DFT results

trigonal In₃Al₂BSb₆ (P3m1) / MACE-MPA-0 (machine-learned potential) (remark: without LO-TO splitting) / highest Γ-point phonon frequency 469 cm-1
hexagonal TaHg₃ (P6̄m2) / HSE06 (remark: without LO-TO splitting) / highest Γ-point phonon frequency 157 cm-1
trigonal TiW₂O₈ (P3̄m1) / MACE-MPA-0+D3(BJ) (machine-learned potential) (remark: without LO-TO splitting) / highest Γ-point phonon frequency 1005 cm-1
In3Al5N7P (P3m1) / PET-OMAD-S (machine-learned potential) (remark: without LO-TO splitting) / highest Γ-point phonon frequency 786 cm-1
orthorhombic Cs₃H₂F (Immm) / PET-MAD-S 1.6 (machine-learned potential) (remark: without LO-TO splitting) / highest Γ-point phonon frequency 607 cm-1
cubic Ti₂CoMg (F4̄3m) / BEEF-vdW (remark: doubtful; without LO-TO splitting) / highest Γ-point phonon frequency 321 cm-1
hexagonal CdCeCu₂ (P6₃/mmc) / MACE-MPA-0 (machine-learned potential) (remark: without LO-TO splitting) / highest Γ-point phonon frequency 136 cm-1
tetragonal CaCr₂In₄ (I4/mmm) / GGA-PBEsol (remark: not the ground state; without LO-TO splitting) / highest Γ-point phonon frequency 225 cm-1
tetragonal MgNiC₂ (P4/nmm) / HSE06 (remark: without LO-TO splitting) / highest Γ-point phonon frequency 1635 cm-1
monoclinic AlPS₂ (P2/c) / PET-OMAD-S (machine-learned potential) (remark: without LO-TO splitting) / highest Γ-point phonon frequency 433 cm-1
rhombohedral BeCd₃S₂Se₂ (R3m) / r²SCAN (remark: without LO-TO splitting) / highest Γ-point phonon frequency 590 cm-1
orthorhombic HfZr₂Pt₄Ge₄ (Immm) / GGA-PBEsol (remark: without LO-TO splitting) / highest Γ-point phonon frequency 293 cm-1
rhombohedral ScTi₂MnO₆ (R3) / SevenNet-l3i5 (machine-learned potential) (remark: without LO-TO splitting) / highest Γ-point phonon frequency 490 cm-1
ZnLuAlSe4 (I-4) / r²SCAN (remark: without LO-TO splitting) / highest Γ-point phonon frequency 365 cm-1
Lu (P63/mmc), +1.5% uniaxial strain along [11-20] / SevenNet-l3i5 (machine-learned potential) (remark: without LO-TO splitting) / highest Γ-point phonon frequency 95 cm-1
rhombohedral Li₆UO₆ (R3̄m), +3% biaxial strain parallel to (0001) / r2SCAN+D4 (remark: without LO-TO splitting) / highest Γ-point phonon frequency 703 cm-1